{"compound": "beta-Si3N4", "system": "Si_i, charge -1, spin 1/2, about Cs symmetry, nucleus: N with 3 Si at 1.70 to 1.83 Å, 2.85 Å from the atom with the most spin, mean of 2 alike", "method": "HSE06", "isotropic ¹⁴N hyperfine coupling a [MHz]": 6.08, "axial ¹⁴N hyperfine coupling b (A∥ = a + 2b) [MHz]": 2.23, "quadrupole coupling eQVzz/h of ¹⁴N [MHz]": -2.16, "field-gradient asymmetry η": 0.11, "net spin on the atom (in its Voronoi cell) [electrons]": 0.047, "net s spin on the atom (in its PAW sphere) [electrons]": 0.002}